We ran r2SCAN on HSE06 geometries on the Zr–O complex (Zr_Hf–O_i) in ferroelectric orthorhombic hafnium oxide (charge +1, spin 1/2, about C1 symmetry, nucleus: O with 1 O at 1.31 Å, 1 Hf at 2.14 Å and 1 Zr at 2.20 Å, part of the defect and with the most spin) (remark: this charge is never the stable one; the electron may be partly the host's own) and found that its net spin on the atom (in its Voronoi cell) is 0.439 electrons. When a Fe interstitial defect (Fe_i) in diamond-cubic germanium (at the measured lattice, charge +1, spin 3/2, about C3v symmetry, nucleus: Ge with 4 Ge at 2.45 to 2.52 Å and 1 Fe at 2.52 Å, 2.52 Å from the atom with the most spin, mean of 3 alike) is calculated with DD-PBE0 on HSE06 geometries, the net spin on the atom (in its Voronoi cell) is 0.029 electrons. We ran DD-PBE0 on HSE06 geometries on an Ag atom occupying a Si lattice site (AgSi) in β-silicon carbide (3C polytype, charge -2, spin 1/2, about C3v symmetry, nucleus: Ag with 4 C at 2.15 to 2.16 Å, part of the defect, 2.16 Å from the atom with the most spin) and found that its net spin on the atom (in its Voronoi cell) is 0.187 electrons. We ran r2SCAN on HSE06 geometries on the N–S complex (NC–SC) in cubic diamond (carbon) (charge +2, spin 1/2, about C3v symmetry, nucleus: C with 4 C at 1.52 to 1.55 Å, 4.26 Å from the atom with the most spin, mean of 3 alike) and found that its net spin on the atom (in its Voronoi cell) is 0.019 electrons. We ran DD-PBE0 on HSE06 geometries on the vacancy–Li complex (V_Si–Li_i) in silicon-I (charge +1, spin 1, about C3v symmetry, nucleus: Si with 4 Si at 2.35 to 2.36 Å, 3.69 Å from the atom with the most spin, mean of 6 alike) and found that its net spin on the atom (in its Voronoi cell) is 0.032 electrons. We ran HSE06 hybrid DFT on the Sc–Ti complex (ScZr–TiZr) in baddeleyite (zirconia) (charge 0, spin 1/2, about C1 symmetry, nucleus: Ti with 7 O at 1.81 to 2.44 Å, part of the defect, 4.21 Å from the atom with the most spin) (remark: a lower, rearranged state exists) and found that its net spin on the atom (in its Voronoi cell) is -0.001 electrons and its net d spin on the atom (in its PAW sphere) is -0.001 electrons. When a Zr atom occupying an Al lattice site (ZrAl) in 2H-aluminum nitride (charge -1, spin 1, about C3v symmetry, nucleus: Zr with 5 N at 2.14 to 2.66 Å, part of the defect and with the most spin) is calculated with DD-PBE0 on HSE06 geometries, the net spin on the atom (in its Voronoi cell) is 1.076 electrons. We ran PBEsol on HSE06 geometries on the C–Si complex (CN–SiN) in β-silicon nitride (charge -1, spin 1/2, on the N site with 3 Si at a mean 1.73 Å and the N site with 3 Si at a mean 1.73 Å, about C1 symmetry, nucleus: Si with 4 N at 1.69 to 1.74 Å, 3.05 Å from the atom with the most spin) (remark: this charge is never the stable one) and found that its net spin on the atom (in its Voronoi cell) is 0.011 electrons. When an Os atom occupying a Ga lattice site (OsGa) in zincblende gallium phosphide [F-43m, cubic] (charge 0, spin 1/2, about C3v symmetry, nucleus: Os with 4 P at 2.27 to 2.30 Å, part of the defect and with the most spin) is calculated with PBEsol on HSE06 geometries, the net spin on the atom (in its Voronoi cell) is 0.376 electrons. When La on Hf's site next to a vacancy of O in HfSiO4 [I41/amd] (charge 0, spin 1/2, about Cs symmetry, nucleus: Hf with 8 O at 2.09 to 2.27 Å, 3.62 Å from the atom with the most spin) is calculated with DD-PBE0 on HSE06 geometries (remark: this charge is never the stable one), the net spin on the atom (in its Voronoi cell) is 0.009 electrons. When the Sc–F complex (Sc_Ga–F_i) in wurtzite gallium nitride [P63mc, hexagonal] (charge 0, spin 1/2, about Cs symmetry, nucleus: F with 1 Sc at 1.94 Å and 1 N at 2.17 Å, part of the defect, 2.17 Å from the atom with the most spin) is calculated with HSE06 hybrid DFT (remark: this charge is never the stable one), the net spin on the atom (in its Voronoi cell) is 0.074 electrons, the net s spin on the atom (in its PAW sphere) is 0.003 electrons and the net p spin on the atom (in its PAW sphere) is 0.066 electrons. We ran DD-PBE0 on HSE06 geometries on the F–vacancy complex (FO–VLa) in hexagonal lanthanum oxide [P-3m1, trigonal] (charge -3, spin 1/2, on the O site with 4 La at a mean 2.39 Å, about Cs symmetry, nucleus: La with 7 O at 2.31 to 2.72 Å, 3.96 Å from the atom with the most spin, mean of 2 alike) and found that its net spin on the atom (in its Voronoi cell) is 0.005 electrons.